Simulation summary

r2SCAN+rVV10 gives MoO2Cl2 adsorbed on AlN(0001), with NH2 on three in four of the top Al atoms and NH3 on the rest (1.00 nm² cell) (remark: includes a surface proton's move; the polar slab has an unscreened field) a d_min(Mo_molecule–N_surface) of 1.78 Å, a d_min(O_molecule–H_surface) of 1.53 Å, a d_min(Cl_molecule–H_surface) of 2.18 Å, a maximum Mo-Cl bond elongation upon adsorption of 15 % and a net molecular charge in the adsorbed state (Bader partitioning) of -0.87 e.

r2SCAN+rVV10 gives MoO2Br2 adsorbed on amorphous Si3N4 with 4.3 NH2 and 4.3 NH per nm² (1.16 nm² cell) (remark: one patch of a glass that a learned potential made; the slab has a lower form) a d_min(Mo_molecule–N_surface) of 2.26 Å, a d_min(O_molecule–H_surface) of 2.25 Å, a maximum Mo-Br bond elongation upon adsorption of 6 % and a net molecular charge in the adsorbed state (Bader partitioning) of -0.24 e.